Simulation summary

[transition-state theory on r2SCAN+rVV10 (no better than guessing on published processes)] clean W(110) compared with amorphous SiO2 with an OH density of 4.1 nm⁻², initial uptake of (cyclopentadienyl)trimethoxohafnium after the inhibitor acetylacetone (enol) (100 Pa; a layer with a one-molecule gap in each cell wherever it stays), precursor at 10 Pa (remark: this method missed its lab check on sticking probabilities; first steps on ideal surfaces, not a film's selectivity; one patch of a glass that a learned potential made; the slab has a lower form; this approach missed its lab check on selectivity; uptake on W(110) is rough): log10 of the uptake rate on W(110) over that on SiO2 (150 °C) = 0.0, log10 of the uptake rate on W(110) over that on SiO2 (250 °C) = 0.0, log10 of the uptake rate on W(110) over that on SiO2 (350 °C) = 0.5